Simulation summary

[r2SCAN+rVV10] adsorbate-free Mo (110) facet, surface Mo atom (bonded to H and 10 Mo, and to Si of the adsorbate; 0.1 Å above the adsorbate-free surface's top heavy atom; one of 3 alike) beside the adsorbed product of the step SiH3* → SiH2* + H* (earlier: SiH4 dissociates at its bond to H), coverage 0.89 per nm² (remark: the product may have lower forms): r(Mo-H) = 1.98 Å, shortest Mo–Mo bond length = 2.71 Å, longest Mo–Mo bond length = 3.22 Å, length of the Mo-Si bond to the adsorbed species = 2.47 Å